DFT results

TiPtGe (P-6m2); TPSS; average volume per atom: 15 Å^3/atom
CdZn3Se4 (P-4m2), +0.75% biaxial strain in the (110) plane; HSE06; unit cell dimension a: 4.092 Å; c-axis length: 11.78 Å; calculated density: 5.255 g cm⁻³; mean nearest-neighbour distance: 2.502 Å; shortest Se–neighbor distance in the first coordination shell: 2.480 Å; longest Se–neighbour distance in the first coordination sphere: 2.641 Å
Al<sub>3</sub>NiPtZnZr<sub>3</sub> (P-6); r²SCAN+rVV10 (remark: doubtful: the average over energy may be far from the value at the Fermi level itself, and can even change the other way); average DOS within approximately ±0.2 eV of the Fermi level: 0.403 states/eV per atom
Sr3AlPO3 (P63/mmc); BLYP+D3(BJ) (remark: doubtful: it includes the strain energy of another functional's geometry); enthalpy of formation: -2.6 eV/atom
In<sub>2</sub>N<sub>4</sub>ScY (Pm); HSE06; computed lowest direct bandgap: 2.104 eV
BeCl<sub>3</sub>Cs (C2/m); PET-OMat-S (machine-learned potential); bulk modulus K: 9 GPa
Tl2ICl (Amm2), -0.5% biaxial strain in the (001) plane; RS-DDH; computed lowest direct bandgap: 2.600 eV
CsCl-type CoSi (Pm-3m), +0.5% uniaxial strain along [001]; r2SCAN; average DOS within approximately ±0.2 eV of the Fermi level: 0.466 states/eV per atom; average electron speed at the Fermi level: 2.753 10⁵ m/s; spin polarisation near the Fermi level: -63.15 %; largest atomic spin magnetic moment: 0.971 Bohr magnetons; strain energy: 0.201 meV per atom; stress along the uniaxial loading direction (positive for tension): 1.226 GPa